Simulation summary

| formula | case | method | remark | dissociation energy at 0 K [eV] |
|---|---|---|---|---|
| gas-phase dissociation RuCpCl⁺ → RuCp⁺ + Cl | - | ωB97M-V//ωB97X-D3(BJ) | not checked against measurements | 2.80 |
| gas-phase dissociation Y(OMe)2⁺ → Y(OMe)⁺ + OCH3 | - | ωB97M-V//ωB97X-D3(BJ) | not checked against measurements | 4.91 |
| the gas-phase dissociation InBr2⁺ → InBr + Br⁺ | - | ωB97M-V//ωB97X-D3(BJ) | not checked against measurements | 5.30 |
| breakup of the free negative ion ZnBr2⁻ into ZnBr⁻ and Br fragments | - | ωB97M-V//ωB97X-D3(BJ) | not checked against measurements | 2.74 |
| the gas-phase dissociation B(allyl)Cl2⁻ → BCl2 + allyl⁻ | - | ωB97M-V//ωB97X-D3(BJ) | not checked against measurements | 3.77 |
| gas-phase cleavage of RuCl(CO)3⁺ into RuCl(CO)2 and CO with charge retention on CO | - | ωB97M-V//ωB97X-D3(BJ) | not checked against measurements | 7.32 |
| gas-phase dissociation SiBr(NMe2)⁻ → Si(NMe2)⁻ + Br | - | ωB97M-V//ωB97X-D3(BJ) | not checked against measurements; a ground state's spin is unsure | 4.11 |
| IrI⁺ → I⁺ + Ir (gas phase) | - | ωB97M-V//ωB97X-D3(BJ) | not checked against measurements; includes a large, rough spin-orbit shift; the ion may have a lower form | 4.25 |
| gas-phase dissociation InH(NMe2)2⁻ → InH(NMe2) + NMe2⁻ | - | ωB97M-V//ωB97X-D3(BJ) | not checked against measurements | 2.61 |
| gas-phase fragmentation of BCl2(OH)⁺ to Cl⁺ and neutral BCl(OH) | - | ωB97M-V//ωB97X-D3(BJ) | not checked against measurements | 7.00 |
| dissociation of RhF5⁻ into RhF4 and F⁻ in the gas phase | - | ωB97M-V//ωB97X-D3(BJ) | not checked against measurements | 4.09 |
| AlCl2⁺ formation from gaseous AlCl2Br⁺ by neutral loss of Br | - | ωB97M-V//ωB97X-D3(BJ) | not checked against measurements | 1.12 |
| the gas-phase dissociation ZrCl3(NSi2H6)⁻ → ZrCl2(NSi2H6)⁻ (rearranged) + Cl | - | ωB97M-V//ωB97X-D3(BJ) | not checked against measurements | 5.07 |
| dissociation of MoO2I⁻ into MoOI and O⁻ in the gas phase | - | ωB97M-V//ωB97X-D3(BJ) | not checked against measurements; unsure, as CCSD(T) disagrees | 7.37 |
| gas-phase dissociation RhCp(chd)⁺ → RhCp⁺ + chd | chd: 1,3-cyclohexadiene | ωB97M-V//ωB97X-D3(BJ) | not checked against measurements | 3.04 |
| SiF⁻ + OH dissociation channel of gas-phase SiF(OH)⁻ | - | ωB97M-V//ωB97X-D3(BJ) | not checked against measurements; more diffuse functions might bind the anion more; the ion is at best metastable | 4.66 |
| the gas-phase dissociation IrO2I2⁺ (rearranged) → IrOI2 + O⁺ | - | ωB97M-V//ωB97X-D3(BJ) | not checked against measurements | 8.30 |
| gas-phase dissociation AlMe(dmae)⁺ → AlMe + dmae⁺ (rearranged) | dmae: 2-dimethylaminoethoxo | ωB97M-V//ωB97X-D3(BJ) | not checked against measurements | 3.99 |
| gas-phase dissociation HfCl3(NEtMe)⁻ → HfCl3⁻ + NEtMe | - | ωB97M-V//ωB97X-D3(BJ) | not checked against measurements | 3.48 |
| gas-phase dissociation AlCl3(NMe3)⁺ (in loosely held pieces) → AlCl2(NMe3) + Cl⁺ | - | ωB97M-V//ωB97X-D3(BJ) | not checked against measurements | 9.20 |
| neutral loss of I from rearranged gaseous SnI2⁺ yielding the fragment ion SnI⁺ | - | ωB97M-V//ωB97X-D3(BJ) | not checked against measurements | 0.80 |
| gas-phase dissociation ZnCl(OtBu)⁻ → Zn(OtBu)⁻ + Cl | - | ωB97M-V//ωB97X-D3(BJ) | not checked against measurements | 3.58 |
| GaBr⁺ formation from gaseous GaFBr⁺ by neutral loss of F | - | ωB97M-V//ωB97X-D3(BJ) | not checked against measurements | 4.25 |
| the gas-phase dissociation CoOCl2⁻ → CoCl2 + O⁻ | - | ωB97M-V//ωB97X-D3(BJ) | not checked against measurements; unsure, as CCSD(T) disagrees; the double hybrid and the other functionals disagree | 4.54 |
| gas-phase dissociation Si(vinyl)F⁻ → Si(vinyl) + F⁻ | - | ωB97M-V//ωB97X-D3(BJ) | not checked against measurements | 3.63 |
| the gas-phase dissociation InCl2(NEt2)⁻ → InCl(NEt2) + Cl⁻ | - | ωB97M-V//ωB97X-D3(BJ) | not checked against measurements | 1.91 |
| cleavage of the free Ru(C2H4) cation into Ru⁺ and a neutral C2H4 fragment | - | ωB97M-V//ωB97X-D3(BJ) | not checked against measurements; an atom's spin-orbit lowering may be too small | 1.71 |
| gas-phase dissociation Nb(NtBu)F2⁺ → Nb(NtBu)F⁺ + F | - | ωB97M-V//ωB97X-D3(BJ) | not checked against measurements | 5.60 |
| gas-phase fragmentation of GeCl2Br⁺ to Br⁺ and neutral GeCl2 | - | ωB97M-V//ωB97X-D3(BJ) | not checked against measurements | 4.61 |
| ZrBr⁺ → Br⁺ + Zr (gas phase) | - | ωB97M-V//ωB97X-D3(BJ) | not checked against measurements; includes a large, rough spin-orbit shift; an atom's spin-orbit lowering may be too small | 9.12 |
| the gas-phase dissociation IrCl(CO)2⁺ → IrCl(CO) + CO⁺ | - | ωB97M-V//ωB97X-D3(BJ) | not checked against measurements; includes a large, rough spin-orbit shift | 7.19 |
| the gas-phase dissociation CdH2⁻ → CdH⁻ + H | - | ωB97M-V//ωB97X-D3(BJ) | not checked against measurements; the ion is at best metastable | 1.92 |